Calculated properties

Q: What does r²SCAN give for an O atom (bonded to 4 Zn; 2.89 Å from the defect) at interstitial H (charge -1; as a hydroxyl; nearest metals Zn at 2.2 Å, Zn at 2.4 Å, Zn at 2.4 Å, Zn at 2.4 Å and Zn at 2.4 Å) in indium zinc oxide (amorphous, 1 In per 3 Zn) (remark: such values missed their lab check; a learned potential made the glass; it may ionize in a larger cell; metals trap two of the electrons, and in HSE06 such forms are almost never as stable as charge +1)?
A: The C_Q(¹⁷O) is 1.44 MHz and the asymmetry parameter of the nuclear quadrupole interaction is 0.32.

Q: What does LAK on r2SCAN geometries give for an O atom (bonded to 3 In and 1 Zn at 1.94 to 2.25 Å) in amorphous InGaZnO4 (defect-free, quenched sample 3) (remark: such values missed their lab check; a learned potential made the glass)?
A: The C_Q(¹⁷O) is -1.56 MHz.

Q: What does LAK on r2SCAN geometries give for an O atom (bonded to 2 Ga at 1.78 Å) in gallium zinc oxide (amorphous, 1 Ga per 1 Zn) (pristine, quenched model 1) (remark: such values missed their lab check; a learned potential made the glass)?
A: The C_Q(¹⁷O) is -4.66 MHz.

Task: estimate the HSE06 on r2SCAN geometries result for an O atom (bonded to 2 In and 1 Ga; 3.74 Å from the defect) at interstitial H (charge +1; as a hydroxyl; nearest metals Ga at 2.4 Å, In at 2.5 Å, Ga at 2.7 Å, Ga at 2.8 Å and In at 3.2 Å) in amorphous InGaZnO_x (In/Ga/Zn molar ratio 2/2/1) (remark: such values missed their lab check; a learned potential made the glass).
Answer: C_Q(¹⁷O) 4.00 MHz